{"compound": "CaCdZn₂O₄", "space_group": "I-42m", "method": "r2SCAN", "E_form [eV atom⁻¹]": -1.8}
{"compound": "SrZn2O3", "space_group": "Immm", "method": "HSE06", "calculated smallest direct gap [eV]": 3.65, "bandgap calculated with spin–orbit coupling (SOC) [eV]": 2.99}
{"compound": "Hf₃B₃C", "space_group": "Cmcm", "method": "r2SCAN", "E_form [eV atom⁻¹]": -1.0}
{"compound": "Ti2CN", "space_group": "R-3m", "method": "r2SCAN", "bulk modulus [GPa]": 281}